{"compound": "SrBO₂(OH)", "space_group": "P2₁/c, monoclinic", "method": "r2SCAN shifted to the HSE06 gap", "refractive index n (λ → ∞)": 1.61, "optical permittivity ε_opt": 2.58, "n at 589 nm": 1.62, "static electronic birefringence": 0.077, "birefringence at 589 nm": 0.079, "Abbe number V_d": 70}
{"compound": "Ra(IO₃)₂", "space_group": "C2/c, monoclinic", "method": "r2SCAN shifted to the HSE06 gap", "refractive index n (λ → ∞)": 1.85, "optical permittivity ε_opt": 3.42, "n at 589 nm": 1.89, "static electronic birefringence": 0.121, "birefringence at 589 nm": 0.133, "Abbe number V_d": 31}
{"compound": "PbCo₂SbO₆", "space_group": "R3, rhombohedral", "method": "r2SCAN+U shifted to the HSE06 gap", "refractive index n (λ → ∞)": 2.11, "optical permittivity ε_opt": 4.44, "n at 589 nm": 2.19, "static electronic birefringence": 0.024, "birefringence at 589 nm": 0.029, "Abbe number V_d": 18}
{"compound": "Ca₂PaPuO₈", "space_group": "Cmmm, orthorhombic", "method": "r2SCAN shifted to the HSE06 gap", "refractive index n (λ → ∞)": 2.11, "optical permittivity ε_opt": 4.46, "n at 589 nm": 2.22, "static electronic birefringence": 0.314, "birefringence at 589 nm": 0.390, "direct absorption edge (α = 1 μm⁻¹) [eV]": 2.73}
{"compound": "SiSe2", "space_group": "I4/mcm", "method": "r2SCAN+rVV10 shifted to the HSE06 gap", "refractive index n (λ → ∞)": 2.22, "optical permittivity ε_opt": 4.94, "n at 589 nm": 2.32, "static electronic birefringence": 0.301, "birefringence at 589 nm": 0.342, "direct absorption edge (α = 1 μm⁻¹) [eV]": 3.72}
{"compound": "Ba₂(C₂O₄)₂·7H₂O", "space_group": "C2/c, monoclinic", "method": "r2SCAN+rVV10 shifted to the HSE06 gap", "refractive index n (λ → ∞)": 1.58, "optical permittivity ε_opt": 2.49, "n at 589 nm": 1.59, "static electronic birefringence": 0.143, "birefringence at 589 nm": 0.152, "Abbe number V_d": 60}
{"compound": "NbAtCl₃", "space_group": "Immm, orthorhombic", "method": "r2SCAN+rVV10 shifted to the HSE06 gap", "refractive index n (λ → ∞)": 2.38, "optical permittivity ε_opt": 5.66, "n at 589 nm": 2.70, "static electronic birefringence": 0.152, "birefringence at 589 nm": 0.332, "direct absorption edge (α = 1 μm⁻¹) [eV]": 2.29}
{"compound": "FrNa₂Cu₃P₂", "space_group": "R3̄m, rhombohedral", "method": "r2SCAN shifted to the HSE06 gap", "refractive index n (λ → ∞)": 2.91, "optical permittivity ε_opt": 8.49, "n at 589 nm": 4.15, "static electronic birefringence": 0.412, "birefringence at 589 nm": 1.549, "direct absorption edge (α = 1 μm⁻¹) [eV]": 1.17}
{"compound": "Hg₂CdTe₂S", "space_group": "Cmc2₁, orthorhombic", "method": "r2SCAN+rVV10 shifted to the HSE06 gap", "refractive index n (λ → ∞)": 3.04, "optical permittivity ε_opt": 9.23, "n at 589 nm": 3.15, "static electronic birefringence": 0.064, "birefringence at 589 nm": 0.016, "direct absorption edge (α = 1 μm⁻¹) [eV]": 0.72}
{"compound": "MnHAsO4·H2O", "space_group": "P21", "method": "r2SCAN+U+rVV10 shifted to the HSE06 gap", "refractive index n (λ → ∞)": 1.67, "optical permittivity ε_opt": 2.80, "n at 589 nm": 1.69, "static electronic birefringence": 0.042, "birefringence at 589 nm": 0.046, "Abbe number V_d": 46, "experimental value": "refractive index = 1.639 (krautite, at 589 nm, middle principal value)"}
{"compound": "Ca2HgCl6", "space_group": "C2/m", "method": "r2SCAN+rVV10 shifted to the HSE06 gap", "refractive index n (λ → ∞)": 1.79, "optical permittivity ε_opt": 3.22, "n at 589 nm": 1.83, "static electronic birefringence": 0.053, "birefringence at 589 nm": 0.056, "Abbe number V_d": 29}
{"compound": "Rb₃Pb₂MnF₉", "space_group": "P3̄m1, trigonal", "method": "r2SCAN+U shifted to the HSE06 gap", "refractive index n (λ → ∞)": 1.61, "optical permittivity ε_opt": 2.60, "n at 589 nm": 1.64, "static electronic birefringence": 0.003, "birefringence at 589 nm": 0.003, "Abbe number V_d": 30}
{"compound": "FrHo₅S₈", "space_group": "C2/m, monoclinic", "method": "r2SCAN+rVV10 shifted to the HSE06 gap", "refractive index n (λ → ∞)": 2.29, "optical permittivity ε_opt": 5.23, "n at 589 nm": 2.40, "static electronic birefringence": 0.092, "birefringence at 589 nm": 0.115, "Abbe number V_d": 14}
{"compound": "RbSb₂S₄", "space_group": "P1̄, triclinic", "method": "r2SCAN+rVV10 shifted to the HSE06 gap", "refractive index n (λ → ∞)": 2.73, "optical permittivity ε_opt": 7.44, "n at 589 nm": 3.08, "static electronic birefringence": 0.326, "birefringence at 589 nm": 0.443, "direct absorption edge (α = 1 μm⁻¹) [eV]": 2.44}
{"compound": "Pb₈Y₆OF₃₂", "space_group": "R3̄, rhombohedral", "method": "r2SCAN shifted to the HSE06 gap + spin-orbit coupling", "refractive index n (λ → ∞)": 1.76, "optical permittivity ε_opt": 3.11, "n at 589 nm": 1.79, "static electronic birefringence": 0.006, "birefringence at 589 nm": 0.007, "Abbe number V_d": 34}
{"compound": "CaSe2O5", "space_group": "C2/c", "method": "r2SCAN shifted to the HSE06 gap", "refractive index n (λ → ∞)": 1.81, "optical permittivity ε_opt": 3.29, "n at 589 nm": 1.85, "static electronic birefringence": 0.225, "birefringence at 589 nm": 0.255, "Abbe number V_d": 31}
{"compound": "Ca₄SiI₄", "space_group": "C2/m, monoclinic", "method": "r2SCAN+rVV10 shifted to the HSE06 gap", "refractive index n (λ → ∞)": 2.42, "optical permittivity ε_opt": 5.87, "n at 589 nm": 2.90, "static electronic birefringence": 0.096, "birefringence at 589 nm": 0.145, "direct absorption edge (α = 1 μm⁻¹) [eV]": 1.24}
{"compound": "cobalt(II) antimonate", "space_group": "P4₂/mnm, tetragonal", "method": "r2SCAN+U shifted to the HSE06 gap", "refractive index n (λ → ∞)": 2.02, "optical permittivity ε_opt": 4.09, "n at 589 nm": 2.08, "static electronic birefringence": 0.093, "birefringence at 589 nm": 0.089, "direct absorption edge (α = 1 μm⁻¹) [eV]": 3.12}
{"compound": "Rb₂YBiO₄", "space_group": "P2/m, monoclinic", "method": "r2SCAN shifted to the HSE06 gap", "refractive index n (λ → ∞)": 2.06, "optical permittivity ε_opt": 4.23, "n at 589 nm": 2.13, "static electronic birefringence": 0.133, "birefringence at 589 nm": 0.142, "Abbe number V_d": 20}
{"compound": "GeSbS", "space_group": "Pnna, orthorhombic", "method": "r2SCAN+rVV10 shifted to the HSE06 gap", "refractive index n (λ → ∞)": 3.03, "optical permittivity ε_opt": 9.18, "n at 589 nm": 3.81, "static electronic birefringence": 0.080, "birefringence at 589 nm": 0.137, "direct absorption edge (α = 1 μm⁻¹) [eV]": 2.12}
{"compound": "RbPbMnCl₅", "space_group": "C2/c, monoclinic", "method": "r2SCAN+U+rVV10 shifted to the HSE06 gap", "refractive index n (λ → ∞)": 1.76, "optical permittivity ε_opt": 3.11, "n at 589 nm": 1.81, "static electronic birefringence": 0.030, "birefringence at 589 nm": 0.032, "Abbe number V_d": 26}
{"compound": "RbK2InCl4", "space_group": "P2/m", "method": "r2SCAN+rVV10 shifted to the HSE06 gap", "refractive index n (λ → ∞)": 1.72, "optical permittivity ε_opt": 2.95, "n at 589 nm": 1.76, "static electronic birefringence": 0.005, "birefringence at 589 nm": 0.004, "Abbe number V_d": 22}
{"compound": "HgCoCl4", "space_group": "P-42c", "method": "r2SCAN+U+rVV10 shifted to the HSE06 gap", "refractive index n (λ → ∞)": 1.86, "optical permittivity ε_opt": 3.46, "n at 589 nm": 1.91, "static electronic birefringence": 0.015, "birefringence at 589 nm": 0.018, "Abbe number V_d": 21}
{"compound": "La₂NiCoO₆", "space_group": "R3̄, rhombohedral", "method": "r2SCAN+U shifted to the HSE06 gap", "refractive index n (λ → ∞)": 2.91, "optical permittivity ε_opt": 8.48, "n at 589 nm": 3.21, "static electronic birefringence": 0.028, "birefringence at 589 nm": 0.166, "direct absorption edge (α = 1 μm⁻¹) [eV]": 1.91}
{"compound": "SrCaCr2O8", "space_group": "I-4m2", "method": "r2SCAN shifted to the HSE06 gap", "refractive index n (λ → ∞)": 2.01, "optical permittivity ε_opt": 4.04, "n at 589 nm": 2.09, "static electronic birefringence": 0.108, "birefringence at 589 nm": 0.118, "Abbe number V_d": 17}
{"compound": "BaY₂Se₄", "space_group": "Pnma, orthorhombic", "method": "r2SCAN+rVV10 shifted to the HSE06 gap", "refractive index n (λ → ∞)": 2.47, "optical permittivity ε_opt": 6.10, "n at 589 nm": 2.65, "static electronic birefringence": 0.049, "birefringence at 589 nm": 0.068, "direct absorption edge (α = 1 μm⁻¹) [eV]": 2.93}
{"compound": "Rb₂MnTiS₄", "space_group": "Fddd, orthorhombic", "method": "r2SCAN+rVV10 shifted to the HSE06 gap", "refractive index n (λ → ∞)": 2.06, "optical permittivity ε_opt": 4.26, "n at 589 nm": 2.18, "static electronic birefringence": 0.213, "birefringence at 589 nm": 0.249, "direct absorption edge (α = 1 μm⁻¹) [eV]": 2.69}
{"compound": "C₉H₁₁O₃N", "space_group": "P1, triclinic", "method": "r2SCAN+rVV10 shifted to the HSE06 gap", "refractive index n (λ → ∞)": 1.71, "optical permittivity ε_opt": 2.92, "n at 589 nm": 1.75, "static electronic birefringence": 0.333, "birefringence at 589 nm": 0.375, "Abbe number V_d": 25}
{"compound": "Ba3LuCrS6", "space_group": "R-3c", "method": "r2SCAN+rVV10 shifted to the HSE06 gap", "refractive index n (λ → ∞)": 2.40, "optical permittivity ε_opt": 5.74, "n at 589 nm": 2.55, "static electronic birefringence": 0.126, "birefringence at 589 nm": 0.181, "Abbe number V_d": 10}
{"compound": "VP₄O₁₂", "space_group": "Pbcn, orthorhombic", "method": "r2SCAN+U shifted to the HSE06 gap", "refractive index n (λ → ∞)": 1.67, "optical permittivity ε_opt": 2.78, "n at 589 nm": 1.70, "static electronic birefringence": 0.089, "birefringence at 589 nm": 0.107, "Abbe number V_d": 22}
{"compound": "RbReCl₄", "space_group": "Cmcm, orthorhombic", "method": "r2SCAN+rVV10 shifted to the HSE06 gap", "refractive index n (λ → ∞)": 2.25, "optical permittivity ε_opt": 5.08, "n at 589 nm": 1.84, "static electronic birefringence": 0.154, "birefringence at 589 nm": 0.834, "direct absorption edge (α = 1 μm⁻¹) [eV]": 1.67}
{"compound": "CsCaMnCl₆", "space_group": "C2, monoclinic", "method": "r2SCAN+U+rVV10 shifted to the HSE06 gap", "refractive index n (λ → ∞)": 1.71, "optical permittivity ε_opt": 2.91, "n at 589 nm": 1.72, "static electronic birefringence": 0.145, "birefringence at 589 nm": 0.233, "direct absorption edge (α = 1 μm⁻¹) [eV]": 2.02}